* tetragonal BeZnGe₂As₄(100) (#121), t_film = 8.3 Å: r²SCAN mean nearest-neighbour distance 2.335 angstrom, film thickness t from the outermost nuclear positions 7.467 angstrom, minimum nearest-neighbour distance 2.252 angstrom
* orthorhombic YTaN₂O(110) (#26), t_film = 9.4 Å: PBEsol specific surface energy 1.46 J/m^2
* orthorhombic Ni₄AlGe (#26): TM N(E) within ~0.4 eV of EF 0.536 states/eV per atom
* orthorhombic AgCu₂PS₄ (#31), Pd_Cu center, 25% Pd doping: LDA (remark: doubtful: the moment doesn't fit the electron count, so bands are partly filled on this k-mesh) net spin magnetisation per cell 0.578 μB, largest atomic spin magnetic moment 0.207 μB
* monoclinic MnFe₆Co₇ (#10), Ag_Fe center (site 1 of 3), 16.7% Ag doping: HISS N(E) within ~0.4 eV of EF 0.279 states/eV per atom, spin polarization near the Fermi level -23.59 %, net spin magnetisation per cell 31.7 μB, largest atomic spin magnetic moment 3.868 μB
* Ta2TiC3 (P-3m1), neutral Ta-on-Ti antisite, 48-atom cell: HSE06 N(E) within ~0.4 eV of EF 0.265 states/eV per atom
* monoclinic FeBi₂F₈ (#12): SevenNet-l3i5 (machine-learned potential) Hill shear modulus 24.10 GPa, Hill-averaged Young's modulus 64.51 GPa, νH 0.338, longitudinal wave velocity of the polycrystalline aggregate 3.964 km/s, isotropic aggregate VS 1.960 km/s, Debye temperature ΘD from the average sound velocity 265.3 K
* NaGaSi (P-3m1), Ca substituting for Na, 1 in 18: PBEsol theoretical electronic gap between occupied and empty levels 0.000 eV
* rhombohedral SrIrRh₂Ga₄ (#166): PBEsol N(E) within ~0.4 eV of EF 0.391 states/eV per atom
* Rb2CaSn2Se4 (C2/m): r²SCAN volume 32.2 Å^3/atom
* SrTi2Nb2O6 (P4/mmm), neutral Ti-on-Nb antisite, 44-atom cell, from the pure elements: r²SCAN E_f -0.90 eV
* triclinic BaBiO₃ (#2), Te_Bi center (site 2 of 2), sublattice concentration 1/6: vdW-DF2 (remark: doubtful: it includes the strain energy of another functional's geometry) substitutional energy -0.89 eV